| Formula | Symmetry | System | Method | Remark | Surface energy [J/m2] |
|---|---|---|---|---|---|
| LiNiAl2 | Fm-3m | (210)-oriented surface, non-spin-polarized | r²SCAN | - | 1.5 |
| orthorhombic beryllium silicon nitride | - | (110)-oriented surface | r²SCAN | may be polar | 2.7 |
| NiV11O18 | P1 | (101)-oriented surface | r²SCAN | - | 1.4 |
| Cu5ZnSe4 | P-4 | (201)-oriented surface | r²SCAN | - | 0.4 |
| NbMoN3 | Cmcm | (102)-oriented surface | PBEsol | - | 1.2 |
| Ba2Sr2Hf3Nb4O15 | P4/mbm | (110)-oriented surface | r²SCAN | - | 1.3 |
| Bi4GeS7 | P-3m1 | (10-14)-oriented surface | r2SCAN+rVV10 | - | 0.4 |
| BiAsS4 | P21 | (001)-oriented surface | r2SCAN+rVV10 | - | 0.1 |
| CuMg4O5 | C2/m | (010) surface | r2SCAN+U | - | 1.0 |
| Cu2NiAl | P4mm | (111)-oriented surface, non-spin-polarized | r²SCAN | - | 1.8 |
| Ni2In2Ge | P-3m1 | (10-10)-oriented surface, non-spin-polarized | r²SCAN | - | 0.8 |
| TlIn18Sb5S36 | Pm | (20-1)-oriented surface | r²SCAN | may be polar | 0.2 |
| BaPdPtTlIn | P4/nmm | (101)-oriented surface | r²SCAN | - | 0.7 |
| Er2RhSi3 | Fddd | (113)-oriented surface | r²SCAN | - | 1.5 |
| Ta2VC3 | C2/m | (131)-oriented surface | r²SCAN | - | 1.6 |
| ZnBeTe2 | Cmmm | (100)-oriented surface | r²SCAN | - | 0.3 |
| LaCo2Al9 | P6/mmm | (21-31)-oriented surface, non-spin-polarized | r²SCAN | - | 1.4 |
| NiGa2S4 | P-3m1 | (0001) surface | r2SCAN+rVV10 | - | 0.1 |
| indium sulfide bromide | R3m | (11-20)-oriented surface | r2SCAN+rVV10 | - | 0.3 |
| KCu2Si2 | I4/mmm | (102)-oriented surface | r²SCAN | - | 0.5 |
| ScGa3Al2 | P4/mmm | (001) surface | r²SCAN | - | 0.8 |
| LiCaCd(BF4)F4 | I-4m2 | (312) surface | r²SCAN | - | 0.5 |
| magnesium silicide | Fm-3m | (111)-oriented surface | r²SCAN | - | 0.7 |
| Zn3BeTe4 | I-42m | (001) surface | r2SCAN+rVV10 | - | 0.7 |